Compound & Space group & Case & Functional & Remark & Result \\
\hline
L12 NbIr$_{3}$ & - & (111) surface, 4.5 Å film & PW91 & - & mean density of states in a window of roughly ±0.2 eV centred on E$_{F}$ 1.209 states/eV per atom \\
Sr$_{2}$RuNbO$_{6}$ & No. 87 & (100) surface, 5.6 Å film & GGA-PBEsol & doubtful & mean density of states in a window of roughly ±0.2 eV centred on E$_{F}$ 0.167 states/eV per atom; near-E$_{F}$ spin polarization -86.61 % \\
CeB$_{6}$ & No. 221 & (111) surface, 4.7 Å film & GGA-PBEsol & doubtful & mean density of states in a window of roughly ±0.2 eV centred on E$_{F}$ 0.831 states/eV per atom; near-E$_{F}$ spin polarization 66.43 % \\
bcc Ta & - & (110) surface, 13.9 Å film & GGA-PBE & - & mean density of states in a window of roughly ±0.2 eV centred on E$_{F}$ 1.318 states/eV per atom \\
Sc2Bi2As3I3 & C2/m & sheet, 2 layers & LDA & - & mean density of states in a window of roughly ±0.2 eV centred on E$_{F}$ 0.176 states/eV per atom \\
Li$_{2}$F & No. 164 & - & RPBE & - & mean density of states in a window of roughly ±0.2 eV centred on E$_{F}$ 0.134 states/eV per atom \\
CuAu-type PtNi & - & (110) surface, 3.8 Å film & GGA-PBE & - & mean density of states in a window of roughly ±0.2 eV centred on E$_{F}$ 2.374 states/eV per atom \\
IrRh$_{5}$ & - & film, in (100) orientation,, about 13 Å thick ({111} on the underlying cubic axes), with Pt for the outermost Rh & GGA-PBE & doubtful & mean density of states in a window of roughly ±0.2 eV centred on E$_{F}$ 1.426 states/eV per atom \\